DFT results

## Cs2Cd3N2Se (space group No. 191)
MACE-MPA-0 (machine-learned potential) results
volume: 36.0 Å³ per atom